DFT results

Calculations on tetragonal Sc$_3$ZrPt$_{12}$ (space group P4/mmm, No. 123) with r2SCAN yield an average interband ε₂ between 800 and 2500 nm of 20.